Computed values

| crystal | space group | functional | result |
|---|---|---|---|
| Y$_8$Bi$_5$Ge$_3$Te$_{24}$ | Cm, no. 8 | r²SCAN+rVV10 | volume 33.5 Å³ per atom |
| KLi$_2$Al$_3$Si$_2$O$_{10}$ | C2, no. 5 | r2SCAN | net magnetic moment 0.00 μB per atom |
| Zn7PtTa16O48 | C2/m | r²SCANh | density 8.66 g/cm³; energy above competing phases 30 meV/atom |
| CuMo$_2$O$_6$ | P-1, no. 2 | r²SCAN+U | net magnetic moment 0.00 μB per atom |
| Y$_4$Pt$_2$N | Fd-3m, no. 227 | r2SCAN | net magnetic moment 0.00 μB per atom |
| (110)-oriented Zr$_6$Pd$_2$Au surface | I4/mmm, no. 139 | r2SCAN | work function 3.76 eV |
| MgMo6O12 | R-3 | r2SCAN | density 5.83 g/cm³; energy above competing phases 121 meV/atom; cohesive energy 5.69 eV/atom |
| Mg$_3$Cd$_5$O$_8$ | R-3m, no. 166 | r2SCAN | net magnetic moment 0.00 μB per atom |
| (10-13)-oriented Sc$_2$Ta$_2$W$_3$Re$_2$ surface | P-3m1, no. 164 | r²SCAN+rVV10 | surface energy 2.68 J/m² |
| Ti$_8$SnGe$_7$Sb$_4$Te$_4$ | Cmm2, no. 35 | r2SCAN | density 7.13 g/cm³; cohesive energy 4.13 eV/atom; states at Fermi level 0.288 per eV per atom |
| Ni$_2$GeAs | P-6m2, no. 187 | LDA | bulk modulus 171 GPa |
| MnNi3Pt4 | I4/mmm | r2SCAN | net magnetic moment 1.00 μB per atom |